DFT results

According to DFT (r2SCAN), Np2Be4AlSi3 (P-4m2, No. 115) has a 6d orbital population per Np atom (occupied states) of 2.6, a barycentre of the filled part of the Np 6d band referenced to the Fermi energy of -3.56 eV, a 5f orbital population per Np atom (occupied states) of 4.2, a barycentre of the filled part of the Np 5f band referenced to the Fermi energy of -0.97 eV, a 3p orbital population per Al atom (occupied states) of 1.8 and a barycentre of the filled part of the Al 3p band referenced to the Fermi energy of -4.06 eV.
According to DFT (r2SCAN), Sc2SbSe (Pmmn, No. 59) has a 4p orbital population per Se atom (occupied states) of 4.8 and a barycentre of the filled part of the Se 4p band referenced to the Fermi energy of -4.79 eV.
At the r2SCAN+rVV10 level, CsIn2AcBr6 (R3, No. 146) shows a 5f orbital population per Ac atom (occupied states) of 0.4, a centre of gravity of the occupied Ac 5f states with respect to the top of the valence band of -2.14 eV, a 4p orbital population per Br atom (occupied states) of 5.4 and a centre of gravity of the occupied Br 4p states with respect to the top of the valence band of -2.19 eV.
At the DFT (r2SCAN) level, HfNb2As (Cmcm, No. 63) shows a 5d orbital population per Hf atom (occupied states) of 3.0, a barycentre of the filled part of the Hf 5d band referenced to the Fermi energy of -1.90 eV, a 4d orbital population per Nb atom (occupied states) of 4.3, a barycentre of the filled part of the Nb 4d band referenced to the Fermi energy of -2.03 eV, a 4s orbital population per As atom (occupied states) of 1.4 and a barycentre of the filled part of the As 4s band referenced to the Fermi energy of -12.39 eV.
According to DFT (r2SCAN), CoNi9Sb2 (P4/mmm) has a 5p orbital population per Sb atom (occupied states) of 3.6 and a barycentre of the filled part of the Sb 5p band referenced to the Fermi energy of -5.53 eV.
At the r2SCAN+rVV10 level, Ge3Cl5F (Cm, No. 8) shows a 2p orbital population per F atom (occupied states) of 5.6 and a centre of gravity of the occupied F 2p states with respect to the top of the valence band of -4.52 eV.
According to r2SCAN+rVV10, CsRb2KCl4 (P2/m, No. 10) has a 3p orbital population per Cl atom (occupied states) of 5.8 and a centre of gravity of the occupied Cl 3p states with respect to the top of the valence band of -0.38 eV.
At the DFT (r2SCAN) level, Y4HfIn5 (P4/mmm, No. 123) shows a 4d orbital population per Y atom (occupied states) of 2.1, a barycentre of the filled part of the Y 4d band referenced to the Fermi energy of -2.06 eV, a 5d orbital population per Hf atom (occupied states) of 3.1, a barycentre of the filled part of the Hf 5d band referenced to the Fermi energy of -1.88 eV, a 5s orbital population per In atom (occupied states) of 1.1 and a barycentre of the filled part of the In 5s band referenced to the Fermi energy of -6.03 eV.
According to DFT (r2SCAN), RhPtZnAl (F-43m, No. 216) has a 3p orbital population per Al atom (occupied states) of 2.4 and a barycentre of the filled part of the Al 3p band referenced to the Fermi energy of -4.91 eV.
At the DFT (r2SCAN) level, Rh5PdAl4 (P4/mmm, No. 123) shows a 4d orbital population per Rh atom (occupied states) of 8.5, a barycentre of the filled part of the Rh 4d band referenced to the Fermi energy of -3.02 eV, a 4d orbital population per Pd atom (occupied states) of 9.3, a barycentre of the filled part of the Pd 4d band referenced to the Fermi energy of -2.47 eV, a 3p orbital population per Al atom (occupied states) of 2.0 and a barycentre of the filled part of the Al 3p band referenced to the Fermi energy of -4.50 eV.
According to DFT (r2SCAN), Ca3Co2Sn7 (Cmmm) has a 3d orbital population per Co atom (occupied states) of 8.1, a barycentre of the filled part of the Co 3d band referenced to the Fermi energy of -1.66 eV, a 5s orbital population per Sn atom (occupied states) of 1.6, a barycentre of the filled part of the Sn 5s band referenced to the Fermi energy of -7.41 eV, a 5p orbital population per Sn atom (occupied states) of 3.0 and a barycentre of the filled part of the Sn 5p band referenced to the Fermi energy of -2.85 eV.
According to DFT (r2SCAN), La4RuCu (C2/c) has a 3d orbital population per Cu atom (occupied states) of 9.7 and a barycentre of the filled part of the Cu 3d band referenced to the Fermi energy of -3.06 eV.